{"compound": "OH-terminated α-cristobalite SiO2(101) with 4.9 single Si-OH groups per nm²", "system": "band of the Si-O stretch of OH bonded to Hf and Si (mixed with the Hf-O stretch of O bonded to Hf and La; one mode per cell) at the reacting site after the step La-O-H* + HfCl4 → La-O-HfCl3* + HCl (earlier: LaCp3 binds at O-H and loses Cp as CpH, then H2O replaces the grafted group's Cp with OH, releasing CpH (twice)), 1.6 nm² cell", "method": "r2SCAN+rVV10", "remark": "the product may have lower forms", "average length of the stretching bonds [angstrom]": 1.675, "Cartesian IFC between the bonded atoms in the bond direction [eV/Å²]": 19.0, "relative contribution of the named vibration to the band [%]": 55}